First-principles data

TiPd4Zn3 (space group I4/mmm) was studied in r2SCAN meta-GGA, where its mean atomic volume equals 14.3 A^3/atom.